DFT results

With HSE06, we obtain for MgCd4S3Te2 (space group R3m) (on the lattice of MgZn4S3Te2) a calculated minimum direct energy gap of 1.212 eV.
Calculations on SrNi$_{2}$O$_{3}$ (space group Cmmm) with WC (remark: doubtful) yield a magnetization M of 0.12 μB per atom.